Computed values

formula, space group, method, result
tetragonal Ga₂GeTe, I4̄2d, HSE06+D3, average volume per atom 25.6 Å³/atom
inverse spinel NiGa₂O₄, Imma, r2SCAN+U, mass per unit volume 6.16 g/cm³; decomposition energy (negative if stable) 6 meV per atom